DFT results

At the HISS level, MoNiB₂ (P2₁/m) shows a density of states within about 0.4 eV of the Fermi level of 0.192 states/eV per atom.

At the HSE06 level, the Ni₄Au₃ (100) surface (I4/mmm) (4.1 Å film) (remark: doubtful: the cells may be in different spin or electronic states, so their differences needn't come from the stated change) shows a net magnetic moment of 0.60 μB per atom.

According to PBEsol, neutral V(Si) (site 2 of 2) in BaSrMg₂Si₂ (P4mm) (24-atom cell) has a density of states within about 0.4 eV of the Fermi level of 0.410 states/eV per atom.

At the r2SCAN level, a neutral N vacancy (next to 2 Ti and 4 Zr) in Zr3TiN4 (Cmmm) (32-atom cell, from the pure elements) shows a formation energy of 3.21 eV.

According to PBEsol, the TaNbN (010) surface (P2₁/m) (9.3 Å film) has a density of states within about 0.2 eV of the Fermi level of 0.580 states/eV per atom.

According to SevenNet-l3i5 (machine-learned potential), TaFeCo₂As₂ (Pmc2₁) has an elastic Debye temperature of 305.9 K.

At the r2SCAN level, a neutral C vacancy in NbMo3C2N2 (P-6m2) (32-atom cell) shows a mean outward shift of the defect site's first shell of neighbours of 0.065 Å and a largest shift of a host atom of 0.103 Å.

According to HSE06, Ge(Sn) in cubic antiperovskite Ba₃SnN (1 in 8) has a density of states within about 0.4 eV of the Fermi level of 1.058 states/eV per atom.

At the LDA level, Al₂PAs (Pca2₁) shows a mean electron effective mass of 0.11 electron masses.

According to r2SCAN, As(N) in MgCN₂ (R-3m) (1 in 32) has a lattice constant a of 3.309 Å, a lattice constant c of 14.23 Å, a mean distance from the doped site to its nearest neighbour of 1.710 Å and a change in volume per atom of 3.550 %.

At the HSE12s level, TiRh₃In₂ (P4/mmm) shows a density of states within about 0.4 eV of the Fermi level of 0.306 states/eV per atom.

According to r2SCAN, the Sr₂MgNiIn₆ (10-10) surface (P-3m1) (12.0 Å film) has a mean distance to the nearest neighbour of 2.840 Å, a distance between the film's outermost nuclei of 10.24 Å and a shortest distance between two atoms of 2.587 Å.

According to r2SCAN, the Cs₃TaO₄ (100) surface (I-42m) (15.3 Å film) has a surface energy of 0.29 J/m².

At the MS-PBEl level, the (100) surface of BeZn4Se3Te2 (Imm2) (4.0 Å film) shows an ionization potential of 5.35 eV.

According to PBEsol, Mg₆ZnInGa (P-62c) has a formation energy of -0.10 eV per atom.

At the LDA level, In4Ga2PAs5 (Pmm2) shows a computed gap between filled and empty levels of 0.016 eV.

According to r2SCAN, the Cr₅Ir (110) surface (P4/mmm) (8.0 Å film) (remark: doubtful) has a net magnetic moment of 0.49 μB per atom.

At the HSE06 level, Cs₃K₃H₄F₂ (C2) shows a formation energy of -1.03 eV per atom.

According to PET-OMat-S (machine-learned potential), Ba substituting for Sr in KSr2Nb3O9 (P-3m1) (1 in 4) has a substitution energy of 0.06 eV.

According to HSE12s, Hg substituting for Al (4-fold site) in Ba7Al4Ge9 (Fmm2) (1 in 8) has a density of states within about 0.4 eV of the Fermi level of 0.276 states/eV per atom.

At the LDA level, a neutral O vacancy in Mg2Sc6CO (Fm-3m) (40-atom cell) shows a density of states within about 0.4 eV of the Fermi level of 0.998 states/eV per atom.

At the PBEsol level, neutral vanadium on the Fe site (site 1 of 3) in V₂Fe₃Pt₃ (Pmmm) (32-atom cell, from the pure elements) (remark: doubtful) shows a formation energy of 0.40 eV.

At the PBEsol level, VWO₅ (P4/n) shows a formation energy of -2.22 eV per atom.

According to HSE06, Br(Cl) in Eu₂H₃Cl (P-3m1) (1 in 4) has a computed widest gap near the Fermi level of 1.477 eV, a computed gap between filled and empty levels of 1.477 eV, a net spin moment of the cell of 56 μB and a largest spin moment on one atom of 6.818 μB.